crystal & symmetry & system & method & remark & result \\
\hline
ordered Zn$_{0.75}$Hg$_{0.25}$S$_{0.75}$Te$_{0.125}$Se$_{0.125}$ & No. 44 & - & PET-OMAD-S (machine-learned potential) & - & bulk modulus K 65 GPa \\
W3Mo3Al2 & R32 & (10-10) surface, 4.0 Å film & DFT-LDA & - & N(E) within ~0.2 eV of E$_{F}$ 0.893 states/eV per atom \\
RhNiCu$_{4}$ & No. 123 & (110) face, 3.6 Å thick & PBEsol+SOC & doubtful & N(E) within ~0.2 eV of E$_{F}$ 1.079 states/eV per atom \\
ordered In$_{0.5}$Ga$_{0.5}$P$_{0.75}$As$_{0.25}$ & No. 8 & (010) face, 8.1 Å thick & HSE06 hybrid DFT & - & CBM depth below vacuum 3.50 eV \\
ordered HgS$_{0.25}$Se$_{0.75}$ & No. 25 & As incorporated on the Se sublattice ($\mathrm{As_{Se}}$) (site 1 of 2), 1-in-12 replacement & r²SCAN+D4 & - & substitutional energy 1.22 eV \\
AgCu2PS4 & I-42m & - & r²SCANh & - & calculated max. energy gap near E$_{F}$ 2.372 eV; calculated energy separation between the highest filled and lowest empty states 2.372 eV \\
Pd$_{2}$AuSn$_{4}$ & No. 166 & (10$\bar{1}$1) face, 11.2 Å thick & optPBE-vdW & doubtful & work function φ 4.43 eV \\
SrPd6Sb4 & P-6m2 & neutral Pd-on-Sb antisite (9-fold site), 33-atom cell, from the pure elements & SevenNet-l3i5 (machine-learned potential) & - & formation energy 1.45 eV \\